single Pt adatom on Si(100)-(2×1):H (1 H per Si dimer atom) by HSE06//r2SCAN+rVV10 (remark: the same calculation in r2SCAN+rVV10 missed its lab check on barriers; the adatom is metastable, as it's lower once it enters or rearranges the surface; it may sink or react before it hops) → ΔE_hop, easy direction 0.604 eV, activation energy for surface diffusion by hopping, second-lowest-barrier direction 0.887 eV